BaSnS3 [C2/m]; HSEsol; theoretical minimum direct energy gap 1.566 eV
AuIn2ScO6 [P-1, #2]; PBEsol; theoretical minimum direct energy gap 1.851 eV
KB2NbO6 [R-3, #148]; GW (G₀W₀@HSE06); theoretical minimum direct energy gap 5.338 eV
Bi2MgTe4 [R-3m, #166], +3.6% shear, axes [0001] and [1-100]; HSE06+D3(BJ); theoretical minimum direct energy gap 0.962 eV; strain energy 4.404 meV atom⁻¹; shear stress τ 1.322 GPa
indium orthotantalate [C2/m, #12]; HSE06; theoretical minimum direct energy gap 5.744 eV
ZnCd4S4Se [R3m, #160]; HSE06; theoretical minimum direct energy gap 2.135 eV
Mg2Hg4Se5S [Cm], +0.75% biaxial strain in the (100) plane; HSE06; theoretical minimum direct energy gap 1.101 eV; strain energy 0.724 meV atom⁻¹; mean in-plane stress σ∥ (positive = tensile) 0.555 GPa
AgRbSe [P6_3/mmc, #194], constrained to the KAgSe lattice; r2SCAN; theoretical minimum direct energy gap 0.729 eV
AlTaO4 [C2/c]; r2SCAN (remark: doubtful); theoretical minimum direct energy gap 4.179 eV
LaLuO3 [Pnma], +2% uniaxial strain along [100], other dimensions held; PBEsol; theoretical minimum direct energy gap 4.077 eV; vs lab value: unstrained LaLuO3 (perovskite, Pnma): optical gap 5.6 eV
InNaK2I4 [P2/m, #10]; TPSSh; theoretical minimum direct energy gap 3.575 eV
rhombohedral potassium niobium oxide [R3m, #160]; LDA; theoretical minimum direct energy gap 2.723 eV